{"compound": "Ti5V", "space_group": "P-62m", "method": "HSE06", "calculated band gap [eV]": 0.00}
{"compound": "tetragonal Ba2H2AtCl", "space_group": "P4mm", "method": "r2SCAN", "volume [Å³/atom]": 28.5}
{"compound": "tetragonal Nb2MoRu4Rh", "space_group": "P4/mmm", "method": "PBEsol", "lowest optical phonon at the zone centre (negative if imaginary) [cm⁻¹]": 109.8, "resistivity from phonons at 300 K (in the basal plane) [μΩ cm]": 24.06, "resistivity from phonons at 300 K (along c) [μΩ cm]": 29.89, "electron-phonon coupling constant λ": 0.979, "electrons' mean free path at 300 K [nm]": 3.026}
{"compound": "rhombohedral NaLi2BiI6", "space_group": "R3", "method": "r2SCAN", "lowest optical phonon at the zone centre (negative if imaginary) [cm⁻¹]": 37.00}
{"compound": "tetragonal MoIr", "space_group": "P4/mmm", "method": "PBEsol", "formation energy [eV/atom]": -0.31}
{"compound": "rhombohedral LaScO2", "space_group": "R-3m", "method": "MS-B86bl", "volume [Å³/atom]": 19.8}
{"compound": "Fr2AsOF5", "space_group": "I4mm", "method": "r2SCAN", "lattice constant a [Å]": 6.383, "lattice constant c [Å]": 9.622, "density [g/cm³]": 5.354, "mean distance to the nearest neighbour [Å]": 2.096, "mean distance from F to its nearest neighbour [Å]": 1.810}
{"compound": "rhombohedral LiScSn2O6", "space_group": "R3", "system": "-1.2% axial strain in the [0001] direction", "method": "HSE06", "mean transverse strain [%]": 0.299}
{"compound": "Ni3Sb", "space_group": "Pm-3m", "method": "HSE06", "formation energy [eV/atom]": -0.15, "expt.": "Ni3Sb (δ, Pmmn): formation enthalpy = -75.3 kJ/mol"}
{"compound": "rhombohedral Ca2Co3Cu", "space_group": "R-3m", "method": "PBEsol", "magnetic moment [μB/atom]": 0.55}
{"compound": "Sc3GeSe2", "space_group": "Immm", "method": "PET-OMAD-S (machine-learned potential)", "volume [Å³/atom]": 19.9}
{"compound": "tetragonal SrTiPd2Al", "space_group": "I-4m2", "method": "MS1", "volume [Å³/atom]": 20.6}
{"compound": "MgHfIr2", "space_group": "Fm-3m", "method": "SOGGA", "density of states within about 0.2 eV of the Fermi level [states/eV per atom]": 0.084}
{"compound": "rhombohedral Mg2Pb5S4Se3", "space_group": "R3m", "method": "r2SCAN", "calculated band gap [eV]": 0.65}
{"compound": "cubic InB3N4", "space_group": "P-43m", "method": "r2SCAN", "calculated smallest direct gap [eV]": 3.865}
{"compound": "orthorhombic Ti4NiAg", "space_group": "Cmmm", "method": "EAM (force field)", "remark": "doubtful: it relaxed to a cell whose proportions differ from the given one's by over 8%; without LO-TO splitting", "highest zone-center phonon [cm-1]": 282}
{"compound": "trigonal LuSnSbO6", "space_group": "P312", "method": "r2SCAN+D3(BJ)", "calculated band gap [eV]": 3.65}
{"compound": "GaSeCl", "space_group": "P21/m", "method": "rVV10", "volume [Å³/atom]": 26.2}
{"compound": "orthorhombic Co2Sn3Pb", "space_group": "Fmm2", "system": "at 2 GPa", "method": "r2SCAN", "volume [Å³/atom]": 18.3}
{"compound": "Sr6Bi3I2Br", "space_group": "C2/m", "method": "PET-OMat-S (machine-learned potential)", "shear modulus (Hill average) [GPa]": 10.36, "Young's modulus (Hill average) [GPa]": 26.39, "highest zone-centre vibration of the computed cell [cm⁻¹]": 124.9, "energy of mixing from Sr2BiI and Sr2BiBr in the R-3m structure [meV/atom]": 3.409, "Poisson's ratio (Hill average)": 0.273, "longitudinal speed of sound in a polycrystal [km/s]": 2.580}
{"compound": "tetragonal Si5C3Ge2", "space_group": "I-4m2", "method": "HSE06", "remark": "without LO-TO splitting", "highest zone-center phonon [cm-1]": 748}
{"compound": "rhombohedral Ag3LuBr6", "space_group": "R3", "method": "r2SCAN", "static dielectric constant": 10.2}
{"compound": "TaTiRu3Co3", "space_group": "P4mm", "method": "PBEsol", "remark": "doubtful: the average over energy may be far from the value at the Fermi level itself, and can even change the other way", "density of states within about 0.2 eV of the Fermi level [states/eV per atom]": 1.171}
{"compound": "monoclinic ScIn2GaN4", "space_group": "C2/m", "system": "+3% equibiaxial strain in (010), other strain components zero", "method": "HSE06", "calculated smallest direct gap [eV]": 1.784}